{"compound": "SrTlO2Br", "space_group": "P21/m", "system": "(010) surface, 8.7 Å film", "method": "DFT-HSE06", "ionization energy [eV]": 6.44}
{"compound": "(11-20) Ga4BP5 surface", "space_group": "R3m, rhombohedral", "system": "7.4 Å film", "method": "rMS-RPBEl", "ionization energy [eV]": 5.35}
{"compound": "(11-20) ordered In0.25Al0.75P0.5As0.5 surface", "space_group": "R3m, rhombohedral", "system": "6.0 Å film", "method": "DFT-r2SCAN", "ionization energy [eV]": 5.65}
{"compound": "(100) FeSO4 surface", "space_group": "Pmn21, orthorhombic", "system": "8.9 Å film", "method": "DFT-HSE06", "remark": "not the ground state", "ionization energy [eV]": 7.08}